{"formula": "F on O's site in amorphous InGaZnO4 of low density (4.75 g/cm³)", "case": "at an O site originally bonded to Ga at 1.83 Å, In at 2.10 Å, In at 2.21 Å, Fermi level at the conduction band minimum, against ½F2 and ½O2", "xc": "r²SCAN", "remark": "a learned potential made the glass; not checked against measurements; one site in one model", "formation energy in charge state +1 [eV]": -0.68}
{"formula": "adsorbed CC(O)O on Mo(110)", "xc": "rev-vdW-DF2", "remark": "this method missed its lab check", "E_f [CH4(g)/H2O(g)/H2(g) reference] [eV]": 1.79}
{"formula": "CH3C(C)CHC(C)CH3 adsorbed on Ru(0001) with a precoverage of 2.0 CN nm⁻²", "case": "1.02 nm² cell", "xc": "rev-vdW-DF2", "remark": "this method missed its lab check on clean surfaces", "formation energy ΔEf with respect to gaseous CH4 and H2 [eV]": 4.66, "weakening of adsorption relative to the clean surface (positive if weaker) [eV]": 0.03}
{"formula": "Ir(C2H4)2Cp adsorbed on Si-terminated IrSi(011) (axes b < a < c)", "xc": "optB88-vdW//rev-vdW-DF2", "remark": "the same calculation in rev-vdW-DF2 missed its lab check; an adsorbed state has a lower form, perhaps behind a barrier", "formation energy (against Ir(C2H4)2Cp(g)) [eV]": -1.20, "energy of formation from Ir(s), CH4(g) and H2(g) [eV]": 9.55}
{"formula": "Rh(CH3C(O)CHC(CH2)O)(acac)2 adsorbed on Rh(211)", "case": "acac: acetylacetonate", "xc": "RPBE//rev-vdW-DF2", "remark": "the same calculation in rev-vdW-DF2 missed its lab check", "formation energy referenced to solid Rh and gas-phase CH4, H2O and H2 [eV]": 20.01}
{"formula": "interstitial N2 molecule in 2:1:3 amorphous In-Ga-Zn oxide (ratio In:Ga:Zn)", "case": "at a site beside a void where it rests at charge 0 as an N2 molecule, with N bonded to In at 2.60 Å, and N bonded to Zn at 2.42 Å, Fermi level at the conduction band minimum, against N2 gas", "xc": "HSE06 (relaxed in HSE06)", "remark": "a learned potential made the glass; not checked against measurements; without dispersion; one site in one model; includes a lasting rearrangement of the glass", "formation energy in charge state 0 [eV]": 2.72}
{"formula": "oxygen interstitial defect in amorphous In-Ga-Zn oxide of metal composition In:Ga:Zn = 3:2:1", "case": "at a site where it rests at charge 0 as a peroxide ion, with O bonded to Ga at 1.86 Å, In at 2.18 Å, and O bonded to Ga at 2.16 Å, In at 2.17 Å, Fermi level at the conduction band minimum, against ½O2", "xc": "HISS", "remark": "a learned potential made the glass; not checked against measurements, and a related check on crystals missed; a single hole may be bound too weakly; one site in one model; includes a lasting rearrangement of the glass", "formation energy in charge state -1 [eV]": -0.08}
{"formula": "cyclo[CH(O)CHCHCHCHCHCHCH] adsorbed on Cu(111)", "xc": "r²SCAN+rVV10//rev-vdW-DF2", "remark": "the same calculation in rev-vdW-DF2 missed its lab check", "E_f [H2O(g)/CH4(g)/H2(g) reference] [eV]": 10.66}
{"formula": "oxygen interstitial defect in amorphous In-Ga-Zn oxide of metal composition In:Ga:Zn = 1:1:4", "case": "at a site where it rests at charge 0 as a peroxide ion, with O bonded to Zn at 2.00 Å, In at 2.23 Å, and O bonded to Zn at 1.97 Å, Zn at 1.98 Å, Fermi level at the conduction band minimum, against ½O2", "xc": "r²SCAN", "remark": "a learned potential made the glass; not checked against measurements, and a related check on crystals missed; a single hole may be bound too weakly; one site in one model; includes a lasting rearrangement of the glass; a lower form of another sort isn't counted", "formation energy in charge state -1 [eV]": -0.13}
{"formula": "vacant O site near the boundary between non-crystalline Al2O3 and non-crystalline InGa3Zn2O8", "case": "6.5 Å into the amorphous InGa3Zn2O8 from interface 2, at a site bonded to 1 Ga + 2 In + 1 Zn, Fermi level at the VBM of amorphous InGa3Zn2O8, against O2 molecules", "xc": "HISS", "remark": "one site in one model; not checked against measurements", "defect formation energy in charge state +1 [eV]": 2.01, "defect formation energy in charge state 0 [eV]": 4.61}
{"formula": "ring-C6 adsorbed on Si-terminated tetragonal WSi2(112)", "case": "ring-C6: a ring of bare carbon atoms", "xc": "optB88-vdW//rev-vdW-DF2", "remark": "the same calculation in rev-vdW-DF2 missed its lab check; the surface itself rearranges; a pose that displaces a surface atom is lower", "formation energy ΔEf with respect to gaseous CH4 and H2 [eV]": 11.66}
{"formula": "Hf(CH2)(CH3) on the Hf/N-terminated (100) surface of HfN", "xc": "optB88-vdW//rev-vdW-DF2", "remark": "the same calculation in rev-vdW-DF2 missed its lab check", "energy of formation from Hf(s), CH4(g) and H2(g) [eV]": 0.92}